Simulation summary

Calculations on FeGe₂KO₆ (space group #43) with r2SCAN+U yield a maximum local magnetic moment of 3.81 μ_B, a volume magnetization μ0M of 0.00 T and an energy by which FM order is favored over the best competing order of -5 meV per magnetic atom. Calculations on B₂BaO₄ (space group #19) (start: r²SCAN) with G₀W₀@r2SCAN yield a smallest direct quasiparticle gap from G0W0 on top of r2SCAN of 7.88 eV and a r2SCAN-based G0W0 direct–fundamental gap difference of 0.02 eV. With HSE06, we obtain for BaHg₂O₄Sr (space group #164) a theoretical Eg of 4.0 eV. With r²SCAN, we obtain for half-Heusler AlLiSi a net spin moment of 0.0 μB per atom. Calculations on CrCuSe₂ (space group #160) with r2SCAN+rVV10 yield a calculated density of 6.03 g/cm3, an energy relative to the most stable decomposition products of 42 meV per atom and an atomisation energy per atom of 3.90 eV per atom. Calculations on BaO₇W₂ (space group #187) with HSE06 yield a theoretical smallest direct gap of 6.14 eV, a calculated density of 3.40 g/cm3 and an energy relative to the most stable decomposition products of 66 meV per atom. Calculations on ClF₂V (space group #46) with r2SCAN+U yield a calculated density of 3.26 g/cm3. With r2SCAN+U, we obtain for CrO₇ScV (space group #146) an atomic volume of 18 Å3/atom.